Calculated properties

NbScLu2O7 in Cm, no. 8 was studied in MACE-MPA-0 (machine-learned potential), where its lowest ω_opt(Γ) (< 0 if imaginary) equals 82.51 cm-1.
Sn2Te3 in R-3m, no. 166 was studied in rev-vdW-DF2, where its mean atomic volume equals 31.8 Å³/atom.